Calculated properties

GGA-PBEsol gives rutile SnO2 (-1% biaxial strain parallel to (001)) a compression modulus of 206 GPa. In the lab, unstrained SnO2 (P42/mnm) shows a bulk modulus of 205 GPa. GGA-PBEsol gives TiMo (space group Pm-3m) a compression modulus of 186 GPa. PET-OMat-S (machine-learned potential) gives MoTaN2 (space group P6_3/mmc) a compression modulus of 356 GPa. GGA-PBEsol predicts that α-CsCl (at 4.5 GPa) has a compression modulus of 40 GPa. As measured, CsCl (CsCl structure, Pm-3m) at ambient pressure has a bulk modulus of 18 GPa (298 K, adiabatic).